Computed values

Task: estimate the rev-vdW-DF2//r2SCAN+rVV10 result for the reaction C2H5* + H* → C2H6(g) (recombinative desorption) at two neighbouring top atoms (N-C2H5 and N-H) on otherwise hydrogen-covered GaN(000-1) surface (H coverage of 3/4 monolayer, surface supercell of 1.05 nm²) (remark: not checked against measurements; its electronic state is in doubt).
Answer: ΔE_r to the adsorbed product state, prior to desorption 3.68 eV and product desorption energy 0.24 eV

Task: estimate the TASK result for interstitial H near the interfaces of HfO2 on an interfacial SiO2 layer on Si(110) (1.2 Å into the Si from interface 1, the upper (110) face of Si against SiO2, bonded to 1 O at charge +1, bonded to 1 Si at charge -1) (remark: one site in one model; a metastable level in HSE06; its depth differs with its charge; the same calculation in HSE06 missed its lab check).
Answer: E(+1/0) − E_V, with E_V of Si 0.60 eV and E(0/-1) − E_V, with E_V of Si 0.46 eV

Q: What does r2SCAN+rVV10 give for the initially bare (010) surface of α-MoO3 after O → 2 Cl exchange at 3.1 O sites per nm² (in-plane supercell area: 1.29 nm2) (remark: a rebuilt layer, which a real surface needn't reach; the slab may be too thin)?
A: The mean q_Bader(Mo) before modification, lifted surface Mo bonded to 3 added Cl atoms is 2.80 e, the mean q_Bader(Mo) after modification, lifted surface Mo bonded to 3 added Cl atoms is 2.57 e, the Mo–O bond length before modification, averaged over the intact back bonds of raised surface Mo bonded to 3 added Cl is 2.180 Å and the average length of the remaining back bonds to O on the modified surface, for lifted surface Mo binding 3 added Cl is 1.895 Å.

Q: What does TASK on r2SCAN geometries give for InGaZnO4:P (R3m, 11.1% substitution on the Zn site, [P] = 1.4×10²¹ cm⁻³) (crystalline, Ga and Zn in distinct layers, ordered neutral dopants, lattice constants fixed at pristine r2SCAN values, dopant site symmetry m, SOC neglected) (remark: the same calculation in HSE06 missed its lab check; the host is distorted throughout the cell; another form is close in energy, and other methods may prefer it)?
A: The BM shift (undoped host, RBA, same electron density n) is 1.265 eV, the rigid-band conductivity effective mass of the pure host at the same free-electron density is 0.476 m0 and the rigid-band unscreened plasma energy of the pristine host at equal electron density is 1.99 eV.

Q: What does r²SCAN give for the 11 O atoms (those within 4 Å of the defect) at interstitial H (charge -1; as H on metal; nearest metals Ga at 1.6 Å, Zn at 2.1 Å, Ga at 2.9 Å, Zn at 3.0 Å and Zn at 3.3 Å) in a-GaZnO (Ga:Zn = 1:1) (remark: not checked against measurements; a learned potential made the glass; usually not the lowest form at this charge; without the cell's charged background, about 0.2 eV higher per unit of positive charge)?
A: The mean O 1s binding energy shift in the initial-state approximation, relative to the same atoms without the defect is -0.17 eV.

Q: What does ωB97X-D3(BJ) give for the product complex (PC) for the silylation ZrF4(g) + SiHCl3(g) → Zr(SiCl3)F3(g) + HF(g) (2S+1 = 1)?
A: The entropy relative to the separated reactants at 298 K and 1 bar is -139.0 J/(mol K) and the Hirshfeld charge of the first reactant fragment is -0.06 e.

Task: estimate the PBEsol on HSE06 geometries result for the complex formed by a substitutional F impurity at the O site and a substitutional Al impurity at the Ti site (FO–AlTi) in antiferrodistortive strontium titanate (charge +1, spin 1/2, on the O site with 4 Sr and 2 Ti at a mean 2.49 Å, about C1 symmetry, nucleus: F with 1 Al at 2.00 Å, 1 Ti at 2.20 Å and 2 Sr at 2.64 to 2.72 Å, part of the defect, 2.64 Å from the atom with the most spin) (remark: some of the distortion may be the host's own).
Answer: atomic spin population (Voronoi partitioning) -0.002 electrons

Task: estimate the PBEsol ΔSCF on r2SCAN+rVV10 geometries result for a Ti atom (in Cl2Ti; bonded to 2 Cl, and to 4 Rh of the surface) of the adsorbed product of the step TiCl3* → TiCl2* + Cl* (earlier: TiCl4 dissociates at its bond to Cl) on pristine rhodium (111) substrate (1.01 nm⁻² coverage) (remark: not checked against measurements; the product may have lower forms; less sure for a transition metal in a compound).
Answer: work-function-corrected Ti 2p3/2 binding energy shift vs. Ti with 4 bonded Cl neighbours in TiCl4 vapour (Φ of the adsorbate-free surface added) -4.79 eV